Simulation summary

| Formula | Symmetry | Case | Functional | Remark | Result |
|---|---|---|---|---|---|
| Ag2CdSnSTe3 | #8 | ordered Cm structure with 67% unlike-atom pairs | DFT (PBEsol) | - | atomic volume 30.2 A^3/atom |
| ZrTaNb6 | #38 | - | TASK | - | electronic DOS in a window of about ±0.2 eV centered on the Fermi energy 1.330 states/eV per atom |
| Pt8Al | #139 | under uniaxial strain of -1% in the [001] direction | OFR2 | - | atomic volume 14.9 A^3/atom |
| LaLiCdAs2 | #156 | - | HSE06 hybrid DFT | - | a 4.405 angstrom; length of lattice vector c 7.133 angstrom; mass density 5.655 g/cm³; mean nearest-neighbour distance 2.760 angstrom; shortest Li nearest-neighbour distance 2.692 angstrom; longest center-to-vertex distance in the Li coordination polyhedron 3.106 angstrom |
| ScICl | P1 | -0.75% biaxial strain in the (001) plane | DFT-LDA | doubtful: the average over energy may be far from the value at the Fermi level itself, and can even change the other way | electronic DOS in a window of about ±0.4 eV centered on the Fermi energy 0.704 states/eV per atom |
| AlAsS2 | P2/c | - | PET-OMAD-S (machine-learned potential) | - | atomic volume 19.1 A^3/atom |
| InAlB2P4 | P3m1 | -3% biaxial strain in the (0001) plane | PET-MAD-S 1.6 (machine-learned potential) | - | atomic volume 16.2 A^3/atom |
| Pb2Hg5SeTe6 | #160 | - | r2SCAN meta-GGA | - | electronic DOS in a window of about ±0.4 eV centered on the Fermi energy 0.390 states/eV per atom |